{"formula": "the first intermediate in the aqueous cleavage of the Ge-Si bond of Ge(SiH3)(OH)2-SiH3 (a cluster model of SiGe) by OH⁻", "case": "6 further explicit waters, etchant at 1 mol/L, associative path; at this point: adduct", "xc": "ωB97M-V/SMD//B3LYP-D4", "Ge-Si Wiberg bond order (bond to the leaving group)": 0.93, "intrinsic atomic orbital charge on the central Ge [e]": 0.87, "intrinsic atomic orbital charge on the leaving Si [e]": 0.38}
{"formula": "third transition state in the aqueous oxidation of the Ge-Si bond of GeH(SiH3)(OH)-SiH3 (a cluster model of SiGe) by H2O2 with F⁻", "case": "3 further explicit waters, etchant at 1 mol/L, its parts already together, multistep oxidation; at this point: Ge-O forms, Ge-Si breaks, O-O breaks and 2 H transfers", "xc": "ωB97M-V/SMD//B3LYP-D4", "Ge-Si Wiberg bond order (bond to the leaving group)": 0.41, "intrinsic atomic orbital charge on the central Ge [e]": 0.26, "intrinsic atomic orbital charge on the leaving Si [e]": 0.83, "Ge-O Wiberg bond order (forming bond)": 0.15}
{"formula": "the first transition state in the aqueous oxidation of the Ge-Si bond of GeH2(OH)-SiH3 (a cluster model of SiGe) by H2O2 with F⁻", "case": "3 further explicit waters, etchant at 1 mol/L, its parts already together, multistep oxidation; at this point: Si-O forms and 2 H transfers", "xc": "ωB97M-V/SMD//B3LYP-D4", "Ge-Si Wiberg bond order (bond to the leaving group)": 0.97, "intrinsic atomic orbital charge on the central Ge [e]": 0.63, "intrinsic atomic orbital charge on the leaving Si [e]": 0.48}